First-principles data

- reaction MoOCl4(g) + 4/3 CH3OH(g) → Mo(s) + 1/3 CO2(g) + CO(g) + 4 HCl(g) + 2/3 H2O(g): r2SCAN+rVV10//rev-vdW-DF2 (remark: this method missed its lab check, putting depositions too far uphill) ΔE_elec of reaction 2.83 eV, Gibbs reaction energy at 200 °C, all gases at 1 bar each 0.04 eV, Gibbs reaction energy at 300 °C, all gases at 1 bar each -0.44 eV, Gibbs reaction energy at 400 °C, all gases at 1 bar each -0.93 eV
- amorphous SiO2 on amorphous InGaZnO4, O atom (bonded to 1 Ga at 1.83 Å, 1 Zn at 2.03 Å and 1 In at 2.15 Å; 2.7 Å from the defect's centre; 3.9 Å into the amorphous InGaZnO4 from the interface) at an O vacancy with added H (charge +3; 1.8 Å into the amorphous InGaZnO4 from the interface) in a stack: r2SCAN ΔSCF on HSE06 geometries (remark: atoms' shifts narrowly missed their lab check; one small model of the interface; includes a wider rearrangement of the stack; atoms move off their sites; the passivant doesn't stay bonded at the defect) O 1s core-level shift relative to the same atom in the defect-free structure 0.52 eV
- rhombohedral MoS2, As-for-Mo substitution (As_Mo), growth conditions chosen to minimise the dopant's formation energy, chemical potentials of -0.43 eV (As) and -2.97 eV (Mo) referenced to the elements: r2SCAN+rVV10 with HSE06 band edges (remark: the defect may not keep this charge in a larger cell; an unsure finite-size correction; not checked against measurements) charge-state -3 formation energy (E_F at the VB maximum) 6.74 eV
- single Cu adatom on bare Si0.5Ge0.5(100), with buckled dimers (p(2×2)), no chemical reaction with the support: rev-vdW-DF2 (remark: the same calculation in r2SCAN+rVV10 missed its lab check) adatom adsorption energy vs. free atom, sign chosen so that positive means bound 2.46 eV
- the reaction SiF2* → SiF* + F* on Si-terminated MnP-type RhSi(011) (axes b < a < c): RPBE//rev-vdW-DF2 (remark: not checked against measurements) surface reaction energy ΔE, each adsorbate in its own cell -0.07 eV
- H/Si(001)-(2×1) surface, neutral Sn atom on Si's site, in-plane supercell area of 2.36 nm²: r2SCAN+rVV10 (remark: its k-points omit Γ, so the gap may be too wide) highest occupied level of the slab (with Sn in the fourth atomic layer (between the dimer rows), relative to vacuum) -5.01 eV, lowest unoccupied level of the slab (with Sn in the fourth atomic layer (between the dimer rows), relative to vacuum) -3.65 eV, highest occupied level of the slab (with Sn in the fourth atomic layer (under a dimer row), relative to vacuum) -5.02 eV, lowest unoccupied level of the slab (with Sn in the fourth atomic layer (under a dimer row), relative to vacuum) -3.66 eV
- NNb (Fm-3m, No. 225), shear plane (001), shear direction [110], remaining stresses zero: GGA-PBEsol (remark: in r2SCAN the structure is unstable, or nearly so, even before it's strained) τ_true(γ = 38.5%) 28.4 GPa, τ_true(γ = 42%) 30.0 GPa, τ_true(γ = 45.5%) 29.7 GPa
- oxygen-deficient m-HfO2, S.G. P21/c, 1.56% of the oxygen sublattice vacant without charge compensation, sharing the in-plane lattice of the polar phase's (111) film at +2% biaxial strain, in the orientation where its own energy is lowest, Hf32O63 computational cell: r2SCAN+rVV10 (remark: not checked against measurements) average clamped static dielectric constant 18.5, static permittivity normal to the film at fixed strain, with its long axis at about 55° to the film's normal, its twofold axis at about 55° to the film's normal and the normal within its obtuse angle 19.3, mean optical dielectric constant 4.88, smallest principal static relative permittivity, strain-clamped 15.4, intermediate principal component of the static permittivity tensor (clamped) 19.7, highest principal component of the static clamped-strain permittivity 20.3